Calculated properties

- cubic yttrium oxide, nitrogen-vacancy pair (N_{O}–V_{Y}), charge +2, on the Y site with 6 O at 2.25 to 2.33 Å: r²SCAN (remark: such values missed their lab check, which had only other elements) yttrium 3d initial-state core-level shift (CLS) in binding energy with respect to the pristine crystal, for the one atom with the lower value among 2 inequivalent types 3.3 Å from the center of the defect 0.46 eV, initial-state Y 3d core-level binding energy shift relative to the pristine crystal for an atom 3.3 Å from the defect center (higher value of 2 inequivalent site types at that distance) 0.83 eV, ΔE_B(Y 3d) w.r.t. perfect bulk (initial-state approx., 1 atom, 3.4 Å from defect center) 0.64 eV, ΔE_B(Y 3d) w.r.t. perfect bulk (initial-state approx., 1 atom, 3.7 Å from defect center) 0.76 eV, ΔE_B(Y 3d) w.r.t. perfect bulk (initial-state approx., 1 atom, 3.8 Å from defect center) 0.78 eV, ΔE_B(Y 3d) w.r.t. perfect bulk (initial-state approx., 1 atom, 4.1 Å from defect center) 0.12 eV